Simulation summary

Crystal & Symmetry & Case & Theory & Remark & Electron band mass [m_0] \\
\hline
Ge$_3$Si$_3$N$_8$ & C2, no. 5 & +2.4% [001] uniaxial strain & GLLB-SC & - & 0.35 \\
LiSbO$_2$ & P3m1, no. 156 & under 4 GPa & DFT (LDA) & doubtful: the gap is so narrow that the bands may be inverted & 0.73 \\